Calculated properties

The Au–O complex (Au<sub>Si</sub>–O<sub>i</sub>) in diamond cubic Si (charge 0, spin 1/2, about Cs symmetry, nucleus: Si with 3 Si at 2.33 to 2.40 Å and 1 Au at 2.37 Å, 4.11 Å from the atom with the most spin) was studied in HSE06 (remark: the isotropic part lacks core polarization), where its principal ²⁹Si hyperfine value (smallest in size) equals 14.6 MHz, its principal ²⁹Si hyperfine value (middle in size) equals 15.2 MHz and its principal ²⁹Si hyperfine value (largest in size) equals 16.4 MHz.